First-principles data

We ran RPBE on a sheet of MnBi2Te4 and found that its max. atomic spin moment m<sub>s</sub> is 4.141 μ_B.